Calculated properties

compound	space group	case	method	remark	result
amorphous gallium-zinc oxide (2:1 Ga:Zn)	-	Zn atom (bonded to 4 O; 3.40 Å from the defect) at interstitial H (charge -1; as H on metal; nearest metals Ga at 1.6 Å, Zn at 1.8 Å, Ga at 3.0 Å, Ga at 3.1 Å and Ga at 3.2 Å)	HSE06 on r2SCAN geometries	such values missed their lab check; a learned potential made the glass; usually not the lowest form at this charge; includes a lasting rearrangement of the glass	quadrupole coupling C_Q of ⁶⁷Zn -36.8 MHz
solid Y(C11H24N3)(C5H5)2 (C11H24N3 has SMILES CC(C)[N-]C(=NC(C)(C)C)NC(C)C)	-	molecular crystal, space group Pbca, 8 formula units per primitive cell, hypothetical packing copied from the Er analogue	rev-vdW-DF2	-	mean Y-N bond length 2.304 Å; mean Y-C bond length 2.671 Å; shortest intermolecular C-H contact 2.68 Å; shortest intermolecular H-H contact 2.15 Å; shortest intermolecular C-C contact 3.49 Å
amorphous gallium-zinc oxide (1:2 Ga:Zn)	-	Zn atom (bonded to 4 O; 2.44 Å from the defect) at an O vacancy holding two H (charge +2; as one H on metal and a hydroxyl; the missing O was bonded to 1 Ga and 3 Zn; nearest metals Ga at 1.7 Å, Zn at 2.1 Å, Zn at 2.3 Å, Zn at 2.9 Å and Ga at 3.4 Å)	HSE06 on r2SCAN geometries	such values missed their lab check; a learned potential made the glass; the sign means little, as η is near 1	quadrupole coupling C_Q of ⁶⁷Zn -20.9 MHz
zinc-blende GaP	F-43m	vacancy of Ga, net spin 3 μB at charge 0 and 2 μB at charge -1	r²SCAN	the spin is unsure; such values missed their lab check	relaxation energy (charge 0, from the geometry of charge -1) 0.18 eV; Huang Rhys factor (charge 0, from the geometry of charge -1) 11; effective phonon energy (charge 0, along the 0/-1 configuration coordinate) 15 meV; relaxation energy (charge -1, from the geometry of charge 0) 0.22 eV; Huang Rhys factor (charge -1, from the geometry of charge 0) 12; effective phonon energy (charge -1, along the 0/-1 configuration coordinate) 18 meV
a-InGaZnO (In:Ga:Zn = 3:2:1)	-	O atom (bonded to 1 In and 2 Ga; 2.58 Å from the defect) at interstitial H (charge -1; as H on metal; nearest metals Ga at 1.7 Å, Zn at 1.7 Å, Ga at 2.4 Å, In at 2.9 Å and In at 2.9 Å)	LAK on r2SCAN geometries	such values missed their lab check; a learned potential made the glass; usually not the lowest form at this charge	quadrupole coupling C_Q of ¹⁷O 4.47 MHz
perovskite BaTiO3 with 1 Bi for Ba and 1 Na for Ba in 8 formula units	-	lowest arrangement found, stress-free, space group Cm, pseudocubic axes a ≤ b ≤ c	PBEsol	not checked against measurements; functionals give different space groups	lattice constant a 3.927 Å; lattice constant b 3.927 Å; lattice constant c 4.084 Å; volume per formula unit 62.98 Å³; mean bond angle at the anions that join octahedra 170.3 degrees
zircon-type ZrSiO4	-	vacancy–H complex (v_Si–H_i), charge -3, atom: O with 1 H at 0.98 Å and 2 Zr at 2.05 to 2.18 Å, 1.0 Å from the defect	r2SCAN ΔSCF	such values missed their lab check	core-level O 1s binding-energy shift (relative to the perfect crystal) -1.06 eV; initial-state part of the O 1s shift (relative to the perfect crystal) -1.13 eV; final-state (screening) part of the O 1s shift (relative to the perfect crystal) 0.07 eV
gaseous ZrCl2(OtBu)	-	name: (tert-butoxo)dichlorozirconium	binary-encounter-Bethe (BEB) theory on G0W0 levels//ωB97X-D3(BJ)	not checked against measurements	total electron-impact ionization cross section at 8 eV 0.106 Å²; total electron-impact ionization cross section at 10 eV 0.404 Å²; total electron-impact ionization cross section at 12 eV 0.902 Å²; total electron-impact ionization cross section at 15 eV 3.77 Å²; total electron-impact ionization cross section at 20 eV 9.44 Å²; total electron-impact ionization cross section at 30 eV 17.2 Å²